Computed values

4H-SiC(0001), with one OH on each top Si atom, ordered monolayer of the silanetriol C10H7F17O3Si (O-H* + R-Si(OH)3 → O-Si(OH)2R* + H2O, R = 1H,1H,2H,2H-perfluorodecyl), 3.49 molecules per nm², 2 per cell by BEEF-vdW on rev-vdW-DF2 geometries (remark: not checked against measurements; on the hexagonally stacked one of this polytype's two terraces; the silanes aren't cross-linked) -> reaction energy per molecule relative to the uncoated surface and gas-phase molecules (negative = favorable) -0.90 eV
bare Ru(0001) substrate, ordered monolayer of the carboxylic acid C7H5F9O2 (R-COOH → RCOO* + ½ H2, R = 1H,1H,2H,2H-perfluorohexyl), molecular coverage 2.27 nm⁻², 1 per periodic cell by optB88-vdW on rev-vdW-DF2 geometries (remark: not checked against measurements) -> reaction energy per molecule relative to the uncoated surface and gas-phase molecules (negative = favorable) -1.95 eV